Y$_3$CuGeSe$_7$ [P6$_3$, #173] by r2SCAN -> cell volume per atom 23.5 Å^3/atom
chalcopyrite AgAlS$_2$ by r2SCAN -> one-dimensional √⟨u²⟩ for Al at 0 K 5.2 pm, one-dimensional √⟨u²⟩ for Al at 300 K 10.0 pm, one-dimensional √⟨u²⟩ for S at 0 K 5.3 pm, one-dimensional √⟨u²⟩ for S at 300 K 11.0 pm, one-dimensional √⟨u²⟩ for Ag at 0 K 5.5 pm, one-dimensional √⟨u²⟩ for Ag at 300 K 16.7 pm